Calculated properties

[r2SCAN+rVV10] wurtzite ZnO(0001) hydroxylated with 5.6 bridging OH per nm², after substitution of 1.8 OH per nm² by Br, A = 1.08 nm² per surface cell (remark: a rebuilt layer, which a real surface needn't reach; from a provisional projection; the polar slab has an unscreened field): mean ICOHP of the intact back bonds to O before the modification (surface Zn bonded to 1 Br of the added atoms) = -1.82 eV, mean ICOHP of the intact back bonds to O after the modification (surface Zn bonded to 1 Br of the added atoms) = -1.94 eV
[rev-vdW-DF2] the reaction SiOC(CH3)(CHC(CH3)(O))* → acac* + Si* on Ir(211), acac: acetylacetonate (remark: this method missed its lab check; a much lower path may exist; an earlier saddle may be higher; no saddle, and the path may rise further): energy of the proposed path's top above the adsorbed reactant = 1.31 eV
[PBEsol ΔSCF on r2SCAN+rVV10 geometries] clean (10-10) surface of AlN, C atom (bonded to H, 2 C and Ru; one of 5 alike) of intact adsorbed RuCp2, θ = 1.08 nm⁻² (remark: its lab check passed, but had no case like this; partly dissociated, with a bond stretched by over 18%): core-level C 1s binding energy (from the vacuum level of the adsorbate-free surface, calibrated to one measured line) = 290.77 eV
[r2SCAN+rVV10] t-Hf0.5Zr0.5O2 (112) slab in vacuum (P42/nmc, 16 cation layers), indexing cell: 3.6 × 3.6 × 5.2 Å, cation order: alternating Hf/Zr planes, adsorbates: none (remark: not checked against measurements; it may have no barrier to the lower form; only metastable; the k-mesh can miss a band edge): electron affinity (from the bulk band edge, mean of both faces) = 2.44 eV
[r2SCAN] elemental silicon (Si), hydrogen at an interstitial site (H_i), charge +1, D3d symmetry, atom: the defect's H, with 2 Si as neighbours: bond angle Si-H-Si = 180 degrees
[ωB97M-V/SMD//B3LYP-D4] 2nd Si-N hydrolysis intermediate (Si nitride model cluster: Si(NH2)F2-N(SiH3)2, assisting species: H3PO4, solvent: water), 3 further explicit waters, etchant at 1 mol/L, associative path; at this point: adduct: Si-N Wiberg bond order (bond to the leaving group) = 0.80, intrinsic atomic orbital charge on the central Si = 1.90 e, intrinsic atomic orbital charge on the leaving N = -1.31 e, Si-O Wiberg bond order (new bond) = 0.66
[HSE06-D3//r2SCAN+rVV10] CoCp2 adsorbed on α-cristobalite SiO2(101) with 4.9 Si-CH3 per nm², non-dissociative adsorption, θ = 0.61 nm⁻² (remark: not checked against measurements): adsorption energy (negative if bound) = -0.54 eV
[ωB97M-V//ωB97X-D3(BJ)] gas-phase ion-pair formation e⁻ + SiEt(OMe)2 → SiEt(OMe)⁺ + OCH3⁻ + e⁻ (remark: not checked against measurements): thermochemical threshold energy at 0 K = 9.47 eV
[ωB97M-V//ωB97X-D3(BJ)] gas-phase dissociation InEt⁺ → In + C2H5⁺ (remark: not checked against measurements): dissociation energy at 0 K = 2.97 eV
[LAK on r2SCAN geometries] C-doped Ge (Fd-3m, 8.1×10²⁰ cm⁻³, 1.85 at.% substitutional C), neutral dopants in a periodic supercell, undoped r2SCAN lattice parameters, without SOC, CBM taken at L (remark: not checked against measurements; other states lie between the host-like edges; the doped cell is a semimetal): calculated gap between the doped cell's filled and empty bands (at the sampled k-points) = 0.000 eV
[ωB97M-V//ωB97X-D3(BJ)] gas-phase dissociation YH(OEt)2⁺ → YH(OEt) + OEt⁺ (rearranged) (remark: not checked against measurements): dissociation energy at 0 K = 2.91 eV
[r2SCAN on r2SCAN+rVV10 geometries] clean (110) surface of NiAl, surface Ni atom (bonded to 6 Al and 4 Ni, and to Ga of the adsorbate; 0.2 Å below the adsorbate-free surface's top heavy atom) beside intact adsorbed GaEt3, θ = 1.08 nm⁻² (remark: at best metastable, as a reacted form is lower): Bader charge of Ni (ground state) = -1.85 e, Bader charge of Ni (with the core hole, counting its charge) = -1.06 e
[RPA+rSE@PBEsol//r2SCAN+rVV10] Mo(CO)6/Ge(100)-p(2×2), clean surface with buckled dimers, non-dissociative adsorption, θ = 0.78 nm⁻² (remark: not checked against measurements; at best metastable, as a reacted form is lower in r2SCAN+rVV10): adsorption energy (negative if bound) = -0.48 eV
[PBEsol (partly with r2SCAN force constants) + T-matrix and Boltzmann transport] gallium mononitride (GaN), bismuth-on-gallium substitution (BiGa), neutral defect, directionally averaged (remark: the same calculation in r2SCAN missed its lab check): threshold defect concentration (lowering the lattice thermal conductivity at 300 K by 10%) = 1.6e+18 cm⁻³, threshold defect concentration (lowering the lattice thermal conductivity at 300 K by 50%) = 4.1e+19 cm⁻³
[RPBE//r2SCAN+rVV10] bare Ru(0001) slab, reaction C3H7O* → C3H6 + O* + H* at a full inhibitor layer of isopropanol (bound by iPrOH → C3H7O* + ½ H2; 3.8 per nm²), slab cell with a surface area of 1.57 nm² (remark: r2SCAN+rVV10 missed its lab check on layers' densities and losses; other bonds change too; the products may lie far above their lowest places): reaction energy (to the adsorbed products) = -0.44 eV
[r2SCAN+rVV10] one Sb atom on defect-free freestanding single-layer InSe (remark: this method missed its lab check): binding energy (at its deepest site, against the free atom, positive if bound) = 0.23 eV, energy relative to the free atom (at the transition state for passing through) = 0.96 eV, energy relative to bulk Sb (at its deepest site) = 2.56 eV, energy relative to bulk Sb (at the transition state for passing through) = 3.75 eV